Cu2SnBi (P-6m2, #187) by MACE-MPA-0 (machine-learned potential) → average volume per atom 21 Å³/atom
Sc2AlGa3N6 (Cm, #8) by DFT (PBE) → average volume per atom 11 Å³/atom